Computed values

| formula | system | functional | remark | result |
|---|---|---|---|---|
| bare Ni(111) | ordered monolayer of the phosphonic acid C12H11O3P (R-PO(OH)2 → RPO3H* + ½ H2, R = biphenyl-4-yl), 3.85 molecules per nm², 2 per cell | BEEF-vdW on rev-vdW-DF2 geometries | not checked against measurements | reaction energy per molecule relative to the uncoated surface and gas-phase molecules (negative = favorable) -1.51 eV; work function Φ of the uncoated substrate 5.28 eV |
| clean platinum (111) surface | ordered monolayer of the carboxylic acid C8H8O2 (R-COOH → RCOO* + ½ H2, R = benzyl), areal density 4.28 nm⁻², 2-molecule supercell | r2SCAN+rVV10 on rev-vdW-DF2 geometries | not checked against measurements | reaction energy per molecule relative to the uncoated surface and gas-phase molecules (negative = favorable) -0.90 eV; work function Φ of the uncoated substrate 5.83 eV |
| bare wurtzite ZnO(10-10) | ordered monolayer of the carboxylic acid C19H38O2 (R-COOH → RCOO* + H*, R = octadecyl, H* on a surface anion), 4.47 molecules per nm², 3 per cell | BEEF-vdW on rev-vdW-DF2 geometries | not checked against measurements | reaction energy per molecule relative to the uncoated surface and gas-phase molecules (negative = favorable) -3.03 eV |